Calculated properties

two-step (AB) thermal ALD of Mo on single-crystal Mo(321), A = Mo(C₆H₆)₂, B = NH₃, doses: 10 Pa for 2 s then 100 Pa for 10 s, with 5 s purges by a mean-field microkinetic model on RPBE//rev-vdW-DF2 (worse than guessing on published processes) (remark: this model missed its lab check; every site acts as a step edge in the model; the precursor already loosens a ligand as it lands; the model has no sink for the precursor's carbon, so any that stays limits growth; saturation is unsure, as dense layers rebuild the surface; no growth of Mo, with solid C favoured; that may be false, as this functional puts deposition too far uphill; not yet steady) -> net per-cycle Mo growth at 200 °C 0.0075 atoms/nm²